Computed values

* In-Ga-Zn oxide (amorphous, 3:1:1 metal atomic ratio), In atom (bonded to 6 O; 2.60 Å from the defect) at interstitial H (charge +1; as a hydroxyl; nearest metals In at 2.6 Å, Zn at 2.7 Å, In at 2.7 Å, Ga at 2.7 Å and In at 2.8 Å): HSE06 on r2SCAN geometries (remark: such values missed their lab check, which had only other elements; a learned potential made the glass) ¹¹⁵In NMR quadrupolar coupling parameter C_Q 243 MHz
* amorphous InGaZnO4 with a low mass density of 4.75 g cm⁻³, In atom (bonded to 5 O at 2.02 to 2.22 Å), quenched sample no. 7, free of defects: LAK on r2SCAN geometries (remark: such values missed their lab check, which had only other elements; a learned potential made the glass) ¹¹⁵In NMR quadrupolar coupling parameter C_Q -209 MHz